Computed values

reaction Mo(CH2CHCH2)Cp(CO)2* + O* → Mo(CH2CHCH2)(CO)2* + cyclo[CH(O)CHCHCHCH]* on Mo(321) precovered with 10.8 O per nm², 1.67 nm² cell | optB88-vdW//rev-vdW-DF2 (remark: the same calculation in rev-vdW-DF2 missed its lab check on clean surfaces' barriers; an adsorbed state may be short-lived; it may split as it lands; the barrier may be far too high, as the path may not begin at the reactant's lowest pose; only an estimate, as no saddle converged) | reaction barrier referenced to the separately adsorbed reactants: 3.34 eV
surface step AlCl3* + CuI* → AlCl3I* + Cu* on the Al/Cu-terminated (001) surface of η2-CuAl, indexed with b < c < a | r2SCAN+rVV10//rev-vdW-DF2 (remark: the same calculation in rev-vdW-DF2 missed its lab check; the barrier may be too low, as DFT didn't follow the whole path) | reaction barrier referenced to the separately adsorbed reactants: 1.75 eV
reaction NH3* + Br* → NH2* + HBr* on the Hf/N-terminated HfN(100) surface | optB88-vdW//rev-vdW-DF2 (remark: the same calculation in rev-vdW-DF2 missed its lab check; freeing the products takes more than this barrier; only an estimate, as no saddle converged; a reactant or product has no intact minimum) | reaction barrier referenced to the separately adsorbed reactants: 2.14 eV
the reaction Ni(tmeda)Cl2* + AlCl3* → Ni(tmeda)Cl* + AlCl4* on Al-terminated Ni2Al3(10-11), tmeda: tetramethylethylenediamine | optB88-vdW//rev-vdW-DF2 (remark: the same calculation in rev-vdW-DF2 missed its lab check; the path may rise further; a much lower path may exist; only an estimate, as no saddle converged) | reaction barrier referenced to the separately adsorbed reactants: 1.62 eV
the reaction RhCl(PF3)2* + Al(CH3)2* → Al(CH3)2Cl* + Rh(PF3)2* on Rh(100) | r2SCAN+rVV10//rev-vdW-DF2 (remark: the same calculation in rev-vdW-DF2 missed its lab check; a bond is so stretched that an adsorbate may be little more than its pieces) | reaction barrier referenced to the separately adsorbed reactants: 0.41 eV
reaction ZrHCp2Cl* + H* → ZrCp2Cl* + H2* on Al-terminated D023-ZrAl3(110) | r2SCAN+rVV10//rev-vdW-DF2 (remark: the same calculation in rev-vdW-DF2 missed its lab check) | reaction barrier referenced to the separately adsorbed reactants: 1.26 eV
reaction IrCl3* + Si* → IrCl2* + SiCl* on Si-terminated IrSi(011) (axes b < a < c) precovered with 7.6 Si per nm², 1.57 nm² cell | rev-vdW-DF2 (remark: this method missed its lab check on clean surfaces' barriers; an adsorbed state may be short-lived; it may split as it lands; the surface itself rearranges) | reaction barrier referenced to the separately adsorbed reactants: 0.92 eV
reaction Cu(P(CH3)3)(Cp)* + H* → Cu(P(CH3)3)* + CpH* on Al/Cu-terminated θ-CuAl2(101) | RPBE//rev-vdW-DF2 (remark: a bond is so stretched that an adsorbate may be little more than its pieces; only an estimate, as no saddle converged) | reaction barrier referenced to the separately adsorbed reactants: 0.69 eV
NbI5* + H* → NbI4* + HI* on Si-terminated NbSi2(10-12) with a H precoverage of 9.8 per nm², 1.53 nm² cell | r2SCAN+rVV10//rev-vdW-DF2 (remark: the same calculation in rev-vdW-DF2 missed its lab check on clean surfaces' barriers; the surface itself rearranges; the layer rearranges into a higher form than its reference, and a lower one may exist; the barrier may be too high, as the path starts above the reactants' lowest state) | reaction barrier referenced to the separately adsorbed reactants: 1.83 eV
reaction IrCp(CO)2* + O* → Ir(cyclo[CCHCHCHCH])(CO)2* + OH* on Ir(111) precovered with 7.4 O per nm², 1.61 nm² cell | optB88-vdW//rev-vdW-DF2 (remark: the same calculation in rev-vdW-DF2 missed its lab check on clean surfaces' barriers) | reaction barrier referenced to the separately adsorbed reactants: 1.83 eV
surface step Al(C2H5)3* + RuF5* → Al(C2H5)3F* + RuF4* on the Al/Ru-terminated (110) face of RuAl | optB88-vdW//rev-vdW-DF2 (remark: the same calculation in rev-vdW-DF2 missed its lab check; further bonds break past the saddle) | reaction barrier referenced to the separately adsorbed reactants: 0.50 eV
reaction NiCl2* + Si* → NiCl* + SiCl* on Ni/Si-terminated NiSi(010) (axes b < a < c) | r2SCAN+rVV10//rev-vdW-DF2 (remark: the same calculation in rev-vdW-DF2 missed its lab check; the barrier may be too low, as DFT didn't follow the whole path) | reaction barrier referenced to the separately adsorbed reactants: 0.46 eV